BeZnTe₂ (Cm) / MACE-MPA-0 (machine-learned potential) / lowest ω_opt(Γ) (< 0 if imaginary): 46.21 cm^-1
Zr₃InC (C2/m) / PBEsol / lowest ω_opt(Γ) (< 0 if imaginary): 92.25 cm^-1